Computed values

crystal & space group & functional & remark & E_form [eV atom⁻¹] \\
\hline
Cd4MgS2Se3 & Imm2, orthorhombic & PET-OMat-S (machine-learned potential) & - & -0.77 \\
barium tantalum sulfide (BaTa2S6) & P-31m, trigonal & DFT (LDA) & - & -1.30 \\
As2CaO6 & P-31m, trigonal & DFT-PBEsol & - & -1.87 \\
tantalum phosphide (TaP) & P-62m, hexagonal & r2SCAN+D3(BJ) & - & -0.43 \\
MgYAu4 intermetallic & F-43m, cubic & rVV10 & - & -0.47 \\
hafnium lead nitride (Hf2PbN) & P6_3/mmc, hexagonal & hybrid DFT (HSE06) & - & -0.90 \\
barium lanthanum oxide (Ba3LaO4) & I4/mmm, tetragonal & DFT-PBEsol & - & -2.67 \\
AgCaO4Sb & I-4, tetragonal & DFT-PBEsol & - & -1.43 \\
Bi3SbTe6 & Pm, monoclinic & MACE-MPA-0+D3(BJ) (machine-learned potential) & - & -0.23 \\
ScAuZnIn intermetallic & F-43m, cubic & DFT (r2SCAN) & - & -0.51 \\
Ca3Cd2Al intermetallic & P4/mmm, tetragonal & BEEF-vdW & - & -0.30 \\
indium selenide (InSe3) & P1, triclinic & r2SCAN+D3(BJ) & - & -0.37 \\
NbPt3 intermetallic & P6_3/mmc, hexagonal & DFT (LDA) & doubtful: it includes the strain energy of another functional's geometry & -0.66 \\
Pb4Se2STe & Cmmm & MACE-MPA-0 (machine-learned potential) & - & -0.52 \\
MgTa3B8 & P6/mmm & DFT-PBEsol & - & -0.61 \\
NbCuRhAl intermetallic & P4mm, tetragonal & hybrid DFT (HSE06) & doubtful: it includes the strain energy of another functional's geometry & -0.55 \\